Computed values

## wurtzite ZnO doped with 8.33% Ca on the cation sites, (0001)-oriented film at +3% biaxial strain, single Zn₄₄Ca₄O₄₈ special quasirandom structure, monodomain
r²SCAN+rVV10 results
remark: not checked against measurements
piezoelectric constant e33: 2.00 C/m2
piezoelectric constant e31: -0.43 C/m2
piezoelectric constant e15: -0.36 C/m2
piezoelectric stress constant e31,f of a clamped thin film: -1.90 C/m2

## isolated Mo atom on defective free-standing ML 1T-PtS₂ (one V_S, upper S sublayer), landing site when arriving from above
r²SCAN+rVV10 results
Bader charge of Mo: 1.06 e
Hirshfeld spin moment of Mo: 2.01 μB
total magnetic moment: 2 μB
shortest Mo-Pt distance: 2.46 Å

## gas-phase electron-impact dissociative ionization e + ReO₃F → ReO₃⁺ + F + 2e
CCSD(T)//ωB97X-D3(BJ) results
remark: not checked against measurements; some of this molecule's thresholds have a large triples correction
0 K thermochemical threshold energy: 15.79 eV

## amorphous In-Ga-Zn oxide (In:Ga:Zn = 4:1:1), O atom (neighbours Ga at 1.88 Å (which has 5 O), Ga at 1.94 Å (5 O), Zn at 2.13 Å (6 O), In at 2.49 Å (6 O)), defect-free, quenched sample 2
HSE06 ΔSCF on r²SCAN geometries results
remark: not checked against measurements; a learned potential made the glass
ΔBE(O 1s) relative to the O mean in the defect-free film: -0.12 eV

## SiHI₂_ads → SiI₂_ads + H_ads on silicon-terminated NbSi₂(10-12)
RPBE//rev-vdW-DF2 results
remark: not checked against measurements; the surface itself rearranges
reaction energy with each species adsorbed separately: -0.30 eV

## unpassivated GaAs(110) surface, etch step HCl(g) → Cl (on 1 Ga) + H (on 1 As) (HCl splitting its H-Cl bond, starting over Ga and As), cell area 1.35 nm²
r²SCAN+rVV10 results
zero-point vibrational energy (ZPVE) correction to the barrier height from the adsorbed state: -0.07 eV
transition-state ZPVE relative to that of the separated reactants: -0.04 eV
zero-point contribution to the adsorption energy of the reactant: 0.03 eV
ΔZPE of reaction, from isolated reactants to product: 0.05 eV

## theta-aluminum(III) oxide (C2/m, No. 12), Al vacancy, charge +1, spin 1, on the Al site with 4 O at a mean 1.77 Å, about C1 symmetry, nucleus: O with 4 Al at 1.80 to 2.04 Å, 2.63 Å from the atom with the most spin
hybrid DFT (HSE06) results
remark: the state is in doubt
isotropic hyperfine interaction with the oxygen-17 nucleus: -3.42 MHz
oxygen-17 anisotropic hyperfine constant b, defined by A∥ = a + 2b: -2.81 MHz
quadrupolar coupling constant χ of oxygen-17: -0.96 MHz
EFG asymmetry parameter η: 0.59
net unpaired spin inside the atomic Voronoi polyhedron: 0.029 electrons
atomic s spin population ρs (PAW sphere): 0.001 electrons

## wurtzite gallium mononitride, Ge-for-N substitution, minimum-energy configuration at every charge state
DD-r²SCAN results
remark: not checked against measurements
lowest principal value of the elastic dipole tensor for q = -1, EF = E_VBM (positive = expansive): 23.7 eV
intermediate principal value of the elastic dipole tensor (positive = expansive) for charge state -1, Fermi level at the VBM: 23.7 eV
elastic dipole tensor, max. principal value (q = -1, EF at VBM, > 0 for expansion): 27.7 eV

## trimolybdenum silicide (Pm-3n, No. 223), Ti-for-Si substitution
PBEsol + defect scattering theory results
remark: not checked against measurements
dilute-limit defect resistivity per at.%: 9.51 μΩ cm per at.%

## the La adatom on Si-terminated ThSi2-type LaSi2(101), ideal cut
DFT (r2SCAN) results
remark: this method missed its lab check on pure metals' adatoms; its lowest form is Si vacancy plus Si adatom plus La adatom; a lower path may exist; a lower form of the defect may exist; another, rearranged cut of this plane is lower; this ideal face wouldn't be stable in equilibrium
hopping barrier along [010]: 1.89 eV
migration energy barrier Em along [010] with respect to the path's lowest metastable configuration: 1.05 eV
height of the saddle point above the unreconstructed defect for motion along [010]: 0.99 eV
Em⊥, migration barrier perpendicular to the [010] direction: 2.51 eV
migration energy perpendicular to [010] referenced to the lowest metastable state on the path: 1.58 eV
transition-state energy relative to the unreconstructed defect for migration perpendicular to [010]: 1.60 eV

## one Ti atom on free-standing pristine monolayer h-BN, at 4% biaxial tension
RPBE on r²SCAN+rVV10 geometries results
remark: the same calculation in r2SCAN+rVV10 missed its lab check
adsorption energy at the most stable site, relative to the isolated atom (positive = bound): 0.59 eV
energy at the penetration transition state, referenced to the free atom: 2.63 eV

## vanadium aluminium carbide (P6₃/mmc, No. 194), Co diffusion via vacancies, substituting for Al, as a complex with a vacant Al site
HSE06 on r²SCAN geometries results
remark: not checked against measurements; a hybrid on so coarse a k-mesh is unreliable in a metal; activation energies built on it missed their lab check
Em in the (001) plane: 0.86 eV
maximum saddle-point energy of the dopant-moving jumps, with the lowest dopant–vacancy pair as zero: 0.86 eV

## a-In-Ga-O (cation ratio In:Ga = 1:1), O atom (bonded to 2 In and 1 Ga at 1.84 to 2.18 Å) (the higher in coupling of 2 such), melt-quench model no. 3, without defects
HSE06 on r²SCAN geometries results
remark: such values missed their lab check; a learned potential made the glass; the sign means little, as η is near 1
NQCC C_Q for ¹⁷O: 4.86 MHz

## ion-pair production in the gas phase (e + C₂F₂ → C₂F⁺ + F⁻ + e), parent molecule: difluoroacetylene
B2GP-PLYP-D3(BJ)//ωB97X-D3(BJ) results
remark: not checked against measurements
0 K thermochemical threshold energy: 13.22 eV

## CH3N(CH3)CH2CHN(CH3)CH3 adsorbed on Ni/Si-terminated NiSi(010) (axes b < a < c)
rev-vdW-DF2 results
d_min(N–Si), adsorbate N to surface Si: 2.12 Å
d_min(C–Si), adsorbate C to surface Si: 1.99 Å
longest C–N bond in the adsorbed species: 1.54 Å
C–C bond length in the adsorbate: 1.53 Å

## O in place of one Ti atom 5.1 Å below the Si/Ti-terminated Ti5Si3(0001) surface, O relaxes off the site
r²SCAN+rVV10 on rescaled rev-vdW-DF2 geometries results
remark: the same calculation in rev-vdW-DF2 missed its lab check on pure metals; the slab may have a lower magnetic state; metastable, as the impurity lies lower away from the site
substitution energy of O for Ti (O referenced to gas-phase H₂O minus H₂, Ti to solid Ti): 0.20 eV

## reaction GeF₂Cl₂(g) + e⁻ → GeF₂Cl⁻(g) + Cl(g)
r²SCAN-D4//ωB97X-D3(BJ) results
remark: not checked against measurements
0 K thermochemical threshold energy: 0.19 eV

## NH₂/NH₃-terminated AlN(0001) (3:1, one adsorbate on each top Al atom)
PBEsol ΔSCF on r²SCAN+rVV10 geometries results
remark: its lab check passed, but had no case like this; the slab has an unscreened polarization field; its calibration, in a metal, may not carry over
BE(Al 2p3/2) relative to E_vac for interior atoms ~6 Å beneath the surface (single-line experimental calibration): 77.28 eV

## breaking of the Si–C bond in Si(CH₂SiH₃)₂(OH)-CH₂SiH₃ (model cluster for SiC or SiCO) by aqueous HF, extra explicit H2O: 3, etchant: 1 mol/L, mechanism: dissociative
ωB97M-V/C-PCM//B3LYP-D4 results
remark: this method missed its lab check
ΔG of the reactant complex vs. separated reactants (25 °C): 19.4 kJ mol⁻¹
ΔG(TS1) vs. separated reactants (H transfer, 25 °C): 154.6 kJ mol⁻¹
Gibbs free energy change from the isolated reactants to the first intermediate, in which the bond remains intact, at 25 °C: 147.9 kJ mol⁻¹
relative Gibbs free energy of intermediate 2 at 25 °C (bond broken and not replaced, separated reactants = 0): 123.9 kJ mol⁻¹
relative free energy of the product complex (PC) at 25 °C, with the sum of the isolated reactants set to zero: -84.6 kJ mol⁻¹

## wurtzite Al0.75Sc0.25N with O on 6.25% of the anion sites and compensating vacancies on 2.08% of the cation sites, (0001) film at +1% biaxial strain, one quasi-random Al35Sc12N45O3 cell
DFT (r2SCAN) results
remark: the same calculation in HSE06 missed its lab check
calculated band gap (counting any defect levels): 3.7 eV

## osmium (P6₃/mmc, No. 194), Co diffusion via vacancies, substituting for Os, as a complex with a vacant Os site
DFT (r2SCAN) results
Bader charge on Co in the most stable configuration: 0.24 e
μ(Co) in the lowest-energy state: 1.06 μB
ΔV_rel (ground state): -7.2 Å³
minimum Co-Os distance in the ground state: 2.64 Å

## a-In-Zn-O (cation ratio In:Zn = 5:1), In atom (bonded to 5 O; 3.78 Å from the defect) at an O vacancy holding one H (charge +1; as H on metal; the missing O was bonded to 4 In and 1 Zn; nearest metals Zn at 1.9 Å, In at 2.4 Å, In at 2.6 Å, In at 2.8 Å and In at 2.8 Å)
LAK on r²SCAN geometries results
remark: such values missed their lab check, which had only other elements; a learned potential made the glass; the sign means little, as η is near 1
¹¹⁵In C_Q: -296 MHz

## step BF* + H* → HF* + B* on the (110) facet of W
rev-vdW-DF2 results
remark: this method missed its lab check; only an estimate, as no saddle converged
barrier height from the separately adsorbed reactants: 2.51 eV

## decomposition of surface-bound O₂ to 2 surface-bound oxygen atoms on Ir(111) already carrying 9.7 O per nm², supercell area of 1.03 nm²
RPBE//rev-vdW-DF2 results
remark: the barrier may be too high, as the path starts above the reactants' lowest state; the layer rearranges into a higher form than its reference, and a lower one may exist; the search may have missed a lower arrangement of the layer
Ea,rev (from separately adsorbed products): 1.27 eV
ΔΔE_TS (covered − clean, each vs. gas phase): 1.52 eV